DFT results

HISS predicts that a (11-20) film of lead(II) telluride (PbTe) (ca. 11 Å thick) has a calculated smallest direct gap of 0.235 eV.